{"compound": "Au2AsS2", "space_group": "C2/m", "method": "HSE", "theoretical Eg^dir [eV]": 2.24}
{"compound": "hexagonal InO3Y", "space_group": "P63/mmc", "method": "GGA-PBE", "theoretical Eg^dir [eV]": 2.29}
{"compound": "rhombohedral Al2CO4Sc2", "space_group": "R3m", "method": "HSE", "theoretical Eg^dir [eV]": 2.94}
{"compound": "trigonal CaCu2P2Sr", "space_group": "P-3m1", "method": "HSE", "theoretical Eg^dir [eV]": 1.33, "theoretical density [g cm⁻³]": 4.45, "energy relative to competing phases [meV per atom]": 1}
{"compound": "monoclinic H3NiO3", "space_group": "C2", "method": "r2SCAN+U+rVV10", "theoretical Eg^dir [eV]": 1.64}
{"compound": "tetragonal AsCdRb", "space_group": "P4/nmm", "method": "HSEsol", "theoretical Eg^dir [eV]": 0.79, "theoretical density [g cm⁻³]": 5.29, "energy relative to competing phases [meV per atom]": -93}
{"compound": "SmMoO3", "space_group": "R3c", "method": "r2SCAN+U", "remark": "4f levels left out", "theoretical Eg^dir [eV]": 3.61}
{"compound": "orthorhombic Br2F2Si", "space_group": "Fdd2", "method": "HSE", "theoretical Eg^dir [eV]": 6.27}